Calculated properties

Y$_3$Sc$_2$Al$_3$ (Immm, #71)
functional: DFT (r2SCAN)
minimum scandium–aluminum bond distance d$_{min}$: 2.90 Å
minimum yttrium–aluminum bond distance d$_{min}$: 3.12 Å

Ba$_2$Ni$_2$Si (R-3m, #166)
functional: r2SCAN+rVV10
minimum nickel–silicon bond distance d$_{min}$: 2.38 Å
minimum barium–nickel bond distance d$_{min}$: 3.03 Å